{"formula": "ordered Zr0.5Hf0.5O2", "sg": "P-4m2", "xc": "RPBE", "V/N [A^3/atom]": 11.7}
{"formula": "Hf2Si3C3Sn2", "sg": "R3m", "xc": "rVV10", "remark": "doubtful: it includes the strain energy of another functional's geometry", "E_f [eV atom⁻¹]": 0.33}